EAM (force field) gives Ag₂Ni (space group P3̄m1) a B0 of 114 GPa.

DFT-PBEsol gives NbV₃ (space group P4/nmm) a B0 of 191 GPa.

PET-OMat-S (machine-learned potential) predicts that AlMnSb₂O₈ (space group Cmmm) has a B0 of 160 GPa.

MACE-MPA-0 (machine-learned potential) predicts that Cu₈Al (space group I4/mmm) has a B0 of 129 GPa.

SevenNet-0 (machine-learned potential) gives KLiNb₂S₆ (space group R3) a B0 of 20 GPa.

DFT-r2SCAN predicts that SrPdPO₆ (space group P312) has a B0 of 123 GPa.

PET-MAD-S 1.6+D3(BJ) (machine-learned potential) predicts that Sn₂Cd₂Se₃Te (space group C2/m) has a B0 of 55 GPa.

SevenNet-0 (machine-learned potential) gives Zr₂AgNi₃In₂ (space group P4̄m2) (remark: doubtful: it relaxed to a cell whose proportions differ from the given one's by over 8%) a B0 of 132 GPa.

PET-OMAD-S (machine-learned potential) gives MgCu2HfSe4 (space group I-4) a B0 of 62 GPa.

PET-MAD-S 1.6 (machine-learned potential) gives Ga₇Bi₃As₂Sb₂ (space group R3m) a B0 of 49 GPa.

MACE-MPA-0 (machine-learned potential) predicts that YInOSe₂ (space group P4/nmm) has a B0 of 67 GPa.

PET-OMat-S (machine-learned potential) predicts that Hf₂TiGe₂ (space group P4/mbm) has a B0 of 133 GPa.

DFT-PBEsol gives RhRu6 (space group R-3m) a B0 of 336 GPa.

DFT-HSE06 predicts that Ru₂CoAl₄ (space group P4/mmm) has a B0 of 175 GPa.

DFT-r2SCAN predicts that TiMo4In (space group F-43m) (on the lattice of TiFe4In) has a B0 of 429 GPa.

SevenNet-l3i5 (machine-learned potential) gives MnFe₃Al₂ (space group P3̄m1) a B0 of 174 GPa.

SevenNet-l3i5 (machine-learned potential) predicts that LiYTi2O6 (space group R3) has a B0 of 114 GPa.

rVV10 gives Br (space group Immm) a B0 of 27 GPa. As measured, Br2 (solid, Cmce) has a bulk modulus of 13.3 GPa (pressure derivative assumed 5.2, diamond-anvil XRD).

PET-OMat-S (machine-learned potential) gives Ti₅W₃C₂N₂ (space group C2) a B0 of 197 GPa.

HISS predicts that V₆SnSb (space group Pm3̄) has a B0 of 205 GPa.

PET-OMat-S (machine-learned potential) gives HfSn₅N₈ (space group R3̄m) a B0 of 161 GPa.

DFT-PBEsol gives D1a WNi₄ a B0 of 265 GPa.

EAM (force field) predicts that Fe₃Pd₃Ni₂ (space group Pmmm) has a B0 of 159 GPa.

MACE-MPA-0 (machine-learned potential) predicts that BaAlO₃ (space group Pm3̄m) (on the lattice of BaInO3) has a B0 of 44 GPa.